Calculated properties

With LC-ωPBE-D3(BJ)/SMD//B3LYP-D4, we obtain for the aqueous-phase reaction of H3PO4 with SiH3–NHSiH3 (hydrogen-rich nitride or polysilazane cluster model) that breaks the Si–N bond (associative pathway, 3 additional explicit waters, etchant concentration 1 mol/L) (remark: this method missed its lab check; the change with temperature is unreliable; rough, as its top isn't a saddle; ωB97M-V's Si-N barriers are far below those from measured etch rates) a log10 of the per-bond transition state theory rate in s⁻¹ at 80 °C in 1 M etchant of 3.3 and a log10 of the per-bond transition state theory rate in s⁻¹ at 160 °C in 1 M etchant of 3.2. With PBE0-D3(BJ)/SMD//B3LYP-D4, we obtain for wet-chemical scission of the gallium silicate model compound Si(OH)3–OGa(OH)2(H2O) at its Si–O linkage by F⁻ in aqueous medium (associative pathway, 3 additional explicit waters, etchant concentration 1 mol/L) (remark: this method missed its lab check; a lower path may exist; the metal has fewer neighbors than in many solids, so may react far more easily than its film; the metal may hold too few waters; forms with a further bridge, which can be much lower, were left out) a log10 of the per-bond transition state theory rate in s⁻¹ at 25 °C in 1 M etchant of 0.5. Calculations on Ge–Ge bond scission by OH⁻ in water for the germanium model cluster Ge(GeH3)2F–GeH3 (associative pathway, 3 additional explicit waters, etchant concentration 1 mol/L) with r²SCAN-D4/SMD//B3LYP-D4 (remark: this method missed its lab check; the change with temperature is unreliable; ωB97M-V's barriers for Ge and SiGe are far above those from measured etch rates) yield a log10 of the per-bond transition state theory rate in s⁻¹ at 80 °C in 1 M etchant of 0.9. With ωB97M-V/C-PCM//B3LYP-D4, we obtain for HCl attack on a Ge(SiH3)3-OH cluster representing SiGe with Ge–O bond rupture in aqueous medium (explicit solvation by 3 extra waters, 1 molar etchant in preassociated form, associative channel) (remark: this method missed its lab check; the change with temperature is unreliable) a log10 of the Eyring rate constant per bond (s⁻¹) at 80 °C and 1 M preassociated etchant of 9.2. With LC-ωPBE-D3(BJ)/SMD//B3LYP-D4, we obtain for the aqueous-phase Ge–Ge cleavage reaction of Ge(OH)2F-GeH3 (a cluster model for Ge) with HF (associative pathway, 3 additional explicit waters, etchant concentration 1 mol/L) (remark: this method missed its lab check; the change with temperature is unreliable; ωB97M-V's barriers for Ge and SiGe are far above those from measured etch rates) a log10 of the per-bond transition state theory rate in s⁻¹ at 80 °C in 1 M etchant of -16.7. With ωB97M-V/C-PCM//B3LYP-D4, we obtain for the HF-containing peracetic acid (aq) oxidation of the Si-Ge bond of SiH2(OH)-GeH3 (SiGe cluster model) (extra explicit H2O: 3, etchant: 1 M and preassociated, oxidation: multistep) (remark: this method missed its lab check; the change with temperature is unreliable; ωB97M-V's barriers for Ge and SiGe are far above those from measured etch rates) a log10 of the Eyring rate constant per bond (s⁻¹) at 80 °C and 1 M preassociated etchant of -2.3. With LC-ωPBE-D3(BJ)/SMD//B3LYP-D4, we obtain for silicon–hydrogen bond cleavage in SiH(OH)2-H by HF under aqueous conditions (associative pathway, 3 additional explicit waters, etchant concentration 1 mol/L) (remark: this method missed its lab check; the change with temperature is unreliable) a log10 of the per-bond transition state theory rate in s⁻¹ at 80 °C in 1 M etchant of 1.1. With ωB97M-V/C-PCM//B3LYP-D4, we obtain for the aqueous cleavage of the Zn-O bond of Zn(OH)(H2O)2-OIn(OH)2(H2O) (a cluster model of an oxide of In, Ga, Zn or Sn, such as IGZO or ITO) by HCl (3 further explicit waters, etchant at 1 mol/L, its parts already together, a path on which the metal first binds the new group) (remark: this method missed its lab check; the change with temperature is unreliable; the metal has fewer neighbors than in many solids, so may react far more easily than its film; the metal may hold too few waters; ωB97M-V's barriers on metals are below measured ones; forms with a further bridge, which can be much lower, were left out) a log10 of the Eyring rate constant per bond (s⁻¹) at 80 °C and 1 M preassociated etchant of 6.9. Calculations on HF attack on a WO2(OH)-OWO2OH cluster representing WO3 with W–O bond rupture in aqueous medium (plus 4 explicit H2O, etchant conc. 1 M, route beginning with attachment of the incoming group to the metal) with ωB97M-V/C-PCM//B3LYP-D4 (remark: this method missed its lab check; the change with temperature is unreliable; the metal has fewer neighbors than in many solids, so may react far more easily than its film; the metal may hold too few waters; ωB97M-V's barriers on metals are below measured ones; forms with a further bridge, which can be much lower, were left out) yield a log10 of the per-bond transition state theory rate in s⁻¹ at 80 °C in 1 M etchant of 4.3. Calculations on the aqueous oxidation of the Si-Ge bond of Si(GeH3)(OH)2-GeH3 (a cluster model of SiGe) by HO2⁻ (1 further explicit water, etchant at 1 mol/L, multistep oxidation) with ωB97M-V/C-PCM//B3LYP-D4 (remark: this method missed its lab check; the change with temperature is unreliable; with so few waters the barrier may be far off; ωB97M-V's barriers for Ge and SiGe are far above those from measured etch rates) yield a log10 of the per-bond transition state theory rate in s⁻¹ at 80 °C in 1 M etchant of 9.6. Calculations on the reaction of aqueous HF2⁻ and NH4⁺ with Si(OSiH3)(SiH3)2-H that breaks its Si-H bond (a cluster representing the native oxide on silicon) (explicit solvation by 3 extra waters, 1 molar etchant in preassociated form, associative channel) with r²SCAN-D4/SMD//B3LYP-D4 (remark: this method missed its lab check; the change with temperature is unreliable) yield a log10 of the Eyring rate constant per bond (s⁻¹) at 80 °C and 1 M preassociated etchant of 3.6. With LC-ωPBE-D3(BJ)/SMD//B3LYP-D4, we obtain for H3O⁺-mediated Si–C bond hydrolysis in Si(OH)3–CH3 (low-k SiCOH cluster model) in aqueous solution (explicit solvation by 2 extra waters, 1 molar etchant, dissociative channel) (remark: this method missed its lab check; the change with temperature is unreliable; probably too high, as the hydronium must stay beside the bond) a log10 of the per-bond transition state theory rate in s⁻¹ at 80 °C in 1 M etchant of -13.0 and a log10 of the per-bond transition state theory rate in s⁻¹ at 160 °C in 1 M etchant of -9.7. With ωB97M-V/C-PCM//B3LYP-D4, we obtain for the aqueous cleavage of the Si-Si bond of Si(SiH3)(OH)2-SiH3 (a cluster model of silicon) by water (no further explicit waters, etchant at 1 mol/L, direct path with no adduct) (remark: this method missed its lab check; the change with temperature is unreliable) a common logarithm of the transition-state theory (TST) rate per bond per second in pure water at 80 °C of -8.4 and a common logarithm of the transition-state theory (TST) rate per bond per second in pure water at 160 °C of -5.3. Calculations on OH⁻ attack on a Ge(OH)3-OGe(OH)3 cluster representing GeO2 with Ge–O bond rupture in aqueous medium (associative pathway, 2 additional explicit waters, etchant concentration 1 mol/L) with LC-ωPBE-D3(BJ)/SMD//B3LYP-D4 (remark: this method missed its lab check; the change with temperature is unreliable) yield a log10 of the per-bond transition state theory rate in s⁻¹ at 80 °C in 1 M etchant of 8.1. Calculations on the aqueous cleavage of the Si-O bond of Si(OH)3-OB(OH)2 (a cluster model of borosilicate glass) by HO2⁻ (keeping its O-O bond) (associative pathway, 3 additional explicit waters, etchant concentration 1 mol/L) with r²SCAN-D4/SMD//B3LYP-D4 (remark: this method missed its lab check; the change with temperature is unreliable) yield a log10 of the per-bond transition state theory rate in s⁻¹ at 80 °C in 1 M etchant of 4.4. With PBE0-D3(BJ)/SMD//B3LYP-D4, we obtain for the aqueous cleavage of the Si-H bond of Si(OH)3-H by HF with H3O⁺ (3 further explicit waters, etchant at 1 mol/L, its parts already together, associative path) (remark: this method missed its lab check; the change with temperature is unreliable) a log10 of the Eyring rate constant per bond (s⁻¹) at 80 °C and 1 M preassociated etchant of 1.0. Calculations on the aqueous oxidation of the Si-Si bond of SiH2(OH)-SiH3 (a cluster model of silicon) by H2O2 with HCl (3 further explicit waters, etchant at 1 mol/L, its parts already together, multistep oxidation) with DLPNO-CCSD(T)/CBS//B3LYP-D4 plus ωB97M-V/SMD solvation (remark: this method missed its lab check; the change with temperature is unreliable) yield a log10 of the Eyring rate constant per bond (s⁻¹) at 80 °C and 1 M preassociated etchant of -1.8. With PBE0-D3(BJ)/SMD//B3LYP-D4, we obtain for HF2⁻-induced Si–Si cleavage of Si(OH)3-SiH2F in water (cluster model for Si) (associative pathway, 3 additional explicit waters, etchant concentration 1 mol/L) (remark: this method missed its lab check; the change with temperature is unreliable) a log10 of the per-bond transition state theory rate in s⁻¹ at 80 °C in 1 M etchant of 2.0. With PBE0-D3(BJ)/SMD//B3LYP-D4, we obtain for the aqueous cleavage of the Si-Si bond of SiH2-SiH2 in the ring SiH2(SiH2)4 (a cluster model of amorphous silicon) by OH⁻ (3 further explicit waters, etchant at 1 mol/L, associative path) (remark: this method missed its lab check; the change with temperature is unreliable) a log10 of the per-bond transition state theory rate in s⁻¹ at 80 °C in 1 M etchant of 3.2. With LC-ωPBE-D3(BJ)/SMD//B3LYP-D4, we obtain for Si-H bond cleavage in SiH(GeH3)(OH)-H (SiGe cluster model) by aqueous OH⁻ (associative pathway, 3 additional explicit waters, etchant concentration 1 mol/L) (remark: this method missed its lab check; the change with temperature is unreliable) a log10 of the per-bond transition state theory rate in s⁻¹ at 80 °C in 1 M etchant of 3.8. With r²SCAN-D4/SMD//B3LYP-D4, we obtain for the aqueous cleavage of the B-O bond of B(OH)F-OSi(OH)3 (a cluster model of borosilicate glass) by HF2⁻ with NH4⁺ (3 further explicit waters, etchant at 1 mol/L, its parts already together, associative path) (remark: this method missed its lab check; the change with temperature is unreliable; rough, as its top isn't a saddle) a log10 of the Eyring rate constant per bond (s⁻¹) at 80 °C and 1 M preassociated etchant of 5.6. Calculations on the aqueous cleavage of the Si-N bond of Si(OPO(OH)2)(OH)2-NHSiH3 (a cluster model of nitride in phosphoric acid) by HF2⁻ with NH4⁺ (explicit solvation by 3 extra waters, 1 molar etchant in preassociated form, associative channel) with PBE0-D3(BJ)/SMD//B3LYP-D4 (remark: this method missed its lab check; the change with temperature is unreliable; ωB97M-V's Si-N barriers are far below those from measured etch rates) yield a log10 of the Eyring rate constant per bond (s⁻¹) at 80 °C and 1 M preassociated etchant of 9.4. With r²SCAN-D4/SMD//B3LYP-D4, we obtain for the cleavage of the Ge–H bond in the SiGe cluster model GeH2(SiH3)-H by aqueous F⁻ (reactants plus 3 explicit H2O, etchant conc. 1 M, direct non-adduct route) (remark: this method missed its lab check; ωB97M-V's barriers for Ge and SiGe are far above those from measured etch rates) a log10 of the per-bond transition state theory rate in s⁻¹ at 25 °C in 1 M etchant of -13.8. With PBE0-D3(BJ)/SMD//B3LYP-D4, we obtain for wet-chemical oxidation of the Ge-Ge bond in the germanium model cluster Ge(GeH3)3-GeH3 by aqueous H2O2 containing HCl (one-step oxidation mechanism, with 3 additional explicit waters, etchant as a preformed complex at 1 M) (remark: this method missed its lab check; the change with temperature is unreliable; ωB97M-V's barriers for Ge and SiGe are far above those from measured etch rates) a log10 of the Eyring rate constant per bond (s⁻¹) at 80 °C and 1 M preassociated etchant of -7.6. With ωB97M-V/C-PCM//B3LYP-D4, we obtain for the rupture of the Si–N linkage of Si(NH2)2(OH)–NHSiH3 (a molecular model of silicon nitride) on reaction with the F⁻ ion in water (no added explicit waters, c(etchant) = 1 mol dm⁻³, via an associative pathway) (remark: this method missed its lab check; the change with temperature is unreliable; with so few waters the barrier may be far off; ωB97M-V's Si-N barriers are far below those from measured etch rates) a log10 of the per-bond transition state theory rate in s⁻¹ at 80 °C in 1 M etchant of 2.3. Calculations on the water-induced splitting of the Si–N linkage of Si(OH)3-NHSiH3 (a molecular model of silicon nitride) in aqueous media (+6 explicit H2O, pure H2O, associative) with r²SCAN-D4/SMD//B3LYP-D4 (remark: this method missed its lab check; the change with temperature is unreliable; ωB97M-V's Si-N barriers are far below those from measured etch rates) yield a common logarithm of the transition-state theory (TST) rate per bond per second in pure water at 80 °C of 2.5 and a common logarithm of the transition-state theory (TST) rate per bond per second in pure water at 160 °C of 2.7. Calculations on HF attack on a Sc(OH)F(H2O)-OSc(OH)2(H2O) cluster representing Sc2O3 with Sc–O bond rupture in aqueous medium (plus 3 explicit H2O, etchant conc. 1 M, route beginning with attachment of the incoming group to the metal) with PBE0-D3(BJ)/SMD//B3LYP-D4 (remark: this method missed its lab check; the change with temperature is unreliable; the metal has fewer neighbors than in many solids, so may react far more easily than its film; the metal may hold too few waters; ωB97M-V's barriers on metals are below measured ones; forms with a further bridge, which can be much lower, were left out) yield a log10 of the per-bond transition state theory rate in s⁻¹ at 80 °C in 1 M etchant of 6.7. Calculations on the aqueous cleavage of the Hf-O bond of Hf(OH)3-OZr(OH)3 (a cluster model of doped or mixed HfO2) by H2O2 (keeping its O-O bond) (3 further explicit waters, etchant at 1 mol/L, a path on which the metal first binds the new group) with PBE0-D3(BJ)/SMD//B3LYP-D4 (remark: this method missed its lab check; the metal has fewer neighbors than in many solids, so may react far more easily than its film; the metal may hold too few waters; ωB97M-V's barriers on metals are below measured ones; forms with a further bridge, which can be much lower, were left out) yield a log10 of the per-bond transition state theory rate in s⁻¹ at 25 °C in 1 M etchant of 4.6. With ωB97M-V/C-PCM//B3LYP-D4, we obtain for the aqueous-phase reaction SiF3-SiF3 + OH⁻ (Si–Si cleavage, Si cluster model) (associative pathway, 3 additional explicit waters, etchant concentration 1 mol/L) (remark: this method missed its lab check; the change with temperature is unreliable) a log10 of the per-bond transition state theory rate in s⁻¹ at 80 °C in 1 M etchant of 4.7. Calculations on the aqueous oxidation of the Ge-Ge bond of Ge(OH)3-GeH3 (a cluster model of germanium) by H2O2 with HF (3 further explicit waters, etchant at 1 mol/L, its parts already together, multistep oxidation) with LC-ωPBE-D3(BJ)/SMD//B3LYP-D4 (remark: this method missed its lab check; the change with temperature is unreliable; B3LYP-D4 and ωB97M-V disagree, so the saddle may be misplaced; ωB97M-V's barriers for Ge and SiGe are far above those from measured etch rates) yield a log10 of the Eyring rate constant per bond (s⁻¹) at 80 °C and 1 M preassociated etchant of -13.3. Calculations on neutral aqueous hydrolysis of Si(GeH3)(OH)2–GeH3 (a cluster mimicking SiGe) at the Si–Ge bond (+6 explicit H2O, pure H2O, associative) with r²SCAN-D4/SMD//B3LYP-D4 (remark: this method missed its lab check; the change with temperature is unreliable; ωB97M-V's barriers for Ge and SiGe are far above those from measured etch rates) yield a common logarithm of the transition-state theory (TST) rate per bond per second in pure water at 80 °C of 2.7 and a common logarithm of the transition-state theory (TST) rate per bond per second in pure water at 160 °C of 2.5. With r²SCAN-D4/SMD//B3LYP-D4, we obtain for the aqueous cleavage of the Si-O bond of Si(OH)2F-OH by two HF (explicit solvation by 3 extra waters, 1 molar etchant in preassociated form, associative channel) (remark: this method missed its lab check; the change with temperature is unreliable) a log10 of the Eyring rate constant per bond (s⁻¹) at 80 °C and 1 M preassociated etchant of 6.0.